PBE0-D3(BJ) gives the gas-phase reaction Ti(NMe2)4 + NH3 → Ti(NH2)(NMe2)3 + HNMe2 (remark: not checked against measurements; the barrier from the reactants' complex may be much higher) a single-step enthalpy barrier at 298 K from separated reactants of 46.2 kJ/mol and a ΔS_act at 298 K, 1 bar (one step, reactants at infinite separation) of -158 J/(mol K).
r2SCAN ΔSCF on HSE06 geometries gives a Zn atom (bonded to 4 O at 1.97 to 2.01 Å; 0.3 Å into the amorphous HfO2 from the interface) in a stack of amorphous HfO₂/amorphous InGaZn₄O₇ heterostructure (remark: atoms' shifts narrowly missed their lab check; one small model of the interface; includes this model's interface dipole) a ΔBE(Zn 2p) vs. the amorphous InGaZn₄O₇ interior mean of -0.20 eV.